Simulation summary

When K2TeF2Cl4 in I4/mmm is calculated with DD-RSH-CAM, the calculated smallest direct gap is 5.334 eV.

When Ba3Y2MoO9 in P-3m1 is calculated with evGW0@r2SCAN, the calculated smallest direct gap is 4.054 eV.